Calculated properties

1. AlBP2 (space group P-3m1, no. 164): PBE+D3(BJ) theoretical density 2.757 g/cc, average nearest-neighbor distance ⟨dNN⟩ 2.090 Å, cell length a 3.251 Å, mean P-site bond distance (CN = 3) 2.134 Å